{"compound": "a-SiO2 slab with a trimethylsilyloxy surface density of 2.1/nm² and a surface OH density of 2.1/nm²", "system": "etch step (*O)3Si(OSi(CH3)3) + H2O(g) → (*O)3Si(OH) + Si(CH3)3(OH)(g) (H2O replacing OSi(CH3)3), reacting Si initially has O nearest neighbors at 1.59, 1.61, 1.65 and 1.65 Å and loses its bond to the one at 1.59 Å, 1.45 nm² cell", "method": "transition-state theory on HSE06-D3(BJ)//r²SCAN+rVV10", "remark": "r2SCAN+rVV10 missed its lab check on barriers; one patch of a glass that a learned potential made; one site of one small amorphous model", "log10(r/s⁻¹) for barrier crossing per vacant site from the gas at 1 Torr and 25 °C": -13.8, "log10(r/s⁻¹) for barrier crossing per vacant site from the gas at 1 Torr and 250 °C": -7.1, "log10(r/s⁻¹) for barrier crossing per vacant site from the gas at 1 Torr and 600 °C": -3.4, "log base 10 of the per-second reaction rate constant of the adsorbed species at 25 °C": -8.4, "log base 10 of the per-second reaction rate constant of the adsorbed species at 250 °C": 0.1, "log base 10 of the per-second reaction rate constant of the adsorbed species at 600 °C": 4.6}